Simulation summary

At the PW91 level, a sheet of Hf2VSe6 shows a magnetization M of 0.13 μB per atom. At the DFT (r2SCAN) level, Cr2NaO4 [Pnma] shows a magnetization M of 0.71 μB per atom.